Task: estimate the r2SCAN + transition-state theory with r2SCAN vibrations result for a Ca-site vacancy in rhombohedral CaSi₂ [R-3m, No. 166] (remark: this method missed its lab check on diffusion in compounds; a lower path may exist).
Answer: log₁₀ of the defect's own diffusivity parallel to c (cm²/s, not multiplied by defect concentration) at 300 °C -46.0

Q: What does PBEsol + transition-state theory with r2SCAN vibrations give for complex of one Si atom on an Rh site and one Rh vacancy in orthorhombic RhSi [Pnma, No. 62] (remark: the same calculation in r2SCAN missed its lab check on diffusion in compounds; a lower path may exist)?
A: The log10 of the defect diffusion coefficient along the a axis in cm²/s at 300 °C is -26.5.

Q: What does r2SCAN + transition-state theory with r2SCAN vibrations give for the Al adatom on Ru₂Al₃(112) (Os₂Al₃ prototype, Al/Ru termination) (ideal cut, lowest-energy termination) (remark: this method missed its lab check on pure metals' adatoms; uses lower magnetic states in which it wasn't relaxed; this ideal face wouldn't be stable in equilibrium)?
A: The log10 D of the defect itself, not weighted by its concentration, in cm²/s at 300 °C along [-110] is -9.9.

Q: What does RPBE + transition-state theory with r2SCAN vibrations give for a vacant Al site on the (101) surface of tetragonal D0_22 Al₃Ta with Al termination (ideal cut, lowest-energy termination) (remark: the same calculation in r2SCAN missed its lab check on pure metals' adatoms; this ideal face wouldn't be stable in equilibrium)?
A: The log10 D of the defect itself, not weighted by its concentration, in cm²/s at 300 °C along [010] is -7.9, the log10 of the surface-layer thickness–diffusivity product for mass transport (δD, cm^3 s^-1), 100 °C, along [010], at exact stoichiometry is -23.4, the log10 of the surface-layer thickness–diffusivity product for mass transport (δD, cm^3 s^-1), 300 °C, along [010], at exact stoichiometry is -19.1 and the log10 of the surface-layer thickness–diffusivity product for mass transport (δD, cm^3 s^-1), 400 °C, along [010], at exact stoichiometry is -17.9.

Q: What does PBEsol + transition-state theory with r2SCAN vibrations give for complex of one Al atom on an Ni site and one Ni vacancy in orthorhombic NiAl₃ [Pnma, No. 62] (remark: the same calculation in r2SCAN missed its lab check on diffusion in compounds; a lower path may exist)?
A: The log10 of the defect diffusion coefficient along the a axis in cm²/s at 300 °C is -25.2.

Q: What does r2SCAN + transition-state theory with r2SCAN vibrations give for the Rh vacancy on Al/Rh-terminated CsCl-type RhAl(211) (ideal cut) (remark: this method missed its lab check on pure metals' adatoms; uses lower magnetic states in which it wasn't relaxed; this ideal face wouldn't be stable in equilibrium)?
A: The base-10 logarithm of the defect diffusion coefficient (cm²/s) across [01-1] at 300 °C is -27.3.

Q: What does RPBE + transition-state theory with r2SCAN vibrations give for the Si vacancy on Si-terminated fluorite CoSi2(311) (ideal cut, lowest-energy termination) (remark: the same calculation in r2SCAN missed its lab check on pure metals' adatoms; the vibrations may not be converged with the k-points; this ideal face wouldn't be stable in equilibrium)?
A: The log10 D of the defect itself, not weighted by its concentration, in cm²/s at 300 °C along [0-11] is -7.0, the log10 of the surface-layer thickness–diffusivity product for mass transport (δD, cm^3 s^-1), 100 °C, along [0-11], at exact stoichiometry is -20.8, the log10 of the surface-layer thickness–diffusivity product for mass transport (δD, cm^3 s^-1), 300 °C, along [0-11], at exact stoichiometry is -17.6 and the log10 of the surface-layer thickness–diffusivity product for mass transport (δD, cm^3 s^-1), 400 °C, along [0-11], at exact stoichiometry is -16.7.

Q: What does PBEsol + transition-state theory with r2SCAN vibrations give for a native Al interstitial in hexagonal WAl₅ [P6₃22, No. 182] (remark: the same calculation in r2SCAN missed its lab check on diffusion in compounds)?
A: The log₁₀ of the defect's own diffusivity parallel to c (cm²/s, not multiplied by defect concentration) at 300 °C is -3.5.

Task: estimate the PBEsol + transition-state theory with r2SCAN vibrations result for a native Si interstitial in orthorhombic LuSi [Cmcm, No. 63] (remark: the same calculation in r2SCAN missed its lab check on diffusion in compounds).
Answer: log10 of the defect diffusion coefficient along the a axis in cm²/s at 300 °C -14.7

Task: estimate the PBEsol + transition-state theory with r2SCAN vibrations result for complex of one Mo atom on an Al site and one Al vacancy in rhombohedral MoAl₅ [R-3c, No. 167] (remark: the same calculation in r2SCAN missed its lab check on diffusion in compounds).
Answer: log₁₀ of the defect's own diffusivity parallel to c (cm²/s, not multiplied by defect concentration) at 300 °C -20.8

Q: What does RPBE + transition-state theory with r2SCAN vibrations give for a native Si interstitial in orthorhombic TiSi₂ [Cmcm, No. 63] (remark: the same calculation in r2SCAN missed its lab check on diffusion in compounds)?
A: The log10(D_defect,b / cm² s⁻¹) at 300 °C is -12.1.

Q: What does r2SCAN + transition-state theory with r2SCAN vibrations give for the Al adatom on Al-terminated D513 Cu2Al3(0001) (top atoms shifted to the lowest form found in the cut's own cell) (remark: this method missed its lab check on pure metals' adatoms; this form of the face wouldn't be stable in equilibrium)?
A: The common logarithm of the diffusion coefficient of the individual defect in cm²/s at 300 °C is -8.6.

Task: estimate the r2SCAN + transition-state theory with r2SCAN vibrations result for Nb–Si vacancy pair in hexagonal NbSi₂ [P6₂22, No. 180] (remark: this method missed its lab check on diffusion in compounds; a lower path may exist).
Answer: log10 of the defect diffusivity in the basal plane in cm²/s at 300 °C -23.9

Task: estimate the PBEsol + transition-state theory with r2SCAN vibrations result for Mo divacancy in Mo [Im-3m] (remark: the same calculation in r2SCAN missed its lab check on diffusion in compounds, but not in pure metals).
Answer: lg D of the migrating defect, D in cm² s⁻¹, 300 °C -13.1

Task: estimate the RPBE + transition-state theory with r2SCAN vibrations result for the Al vacancy on the Al/Zr-terminated (001) surface of CrB-type ZrAl (ideal cut) (remark: the same calculation in r2SCAN missed its lab check on pure metals' adatoms; this ideal face wouldn't be stable in equilibrium).
Answer: log10 D of the defect itself, not weighted by its concentration, in cm²/s at 300 °C along [100] -9.2, log10 of the surface-layer thickness–diffusivity product for mass transport (δD, cm^3 s^-1), 100 °C, along [100], at exact stoichiometry -29.7, log10 of the surface-layer thickness–diffusivity product for mass transport (δD, cm^3 s^-1), 300 °C, along [100], at exact stoichiometry -23.0 and log10 of the surface-layer thickness–diffusivity product for mass transport (δD, cm^3 s^-1), 400 °C, along [100], at exact stoichiometry -21.1

Q: What does RPBE + transition-state theory with r2SCAN vibrations give for interstitial Pd in PdAl [P213] (remark: the same calculation in r2SCAN missed its lab check on diffusion in compounds)?
A: The lg D of the migrating defect, D in cm² s⁻¹, 300 °C is -8.0.